Calculated properties

| Formula | Space group | System | Method | Remark | Result |
|---|---|---|---|---|---|
| Pb2TiTaO6 | P4/mmm | +0.8% uniaxial strain parallel to [110] | SCAN | doubtful | magnetic moment per atom 0.07 μB per atom |
| LaNi2As2 | P4/nmm | under biaxial strain of -1.2% in the (001) plane | PET-OMat-S (machine-learned potential) | - | strain energy Es 2.266 meV per atom; average in-plane stress (σxx + σyy)/2 (tensile > 0) -1.801 GPa |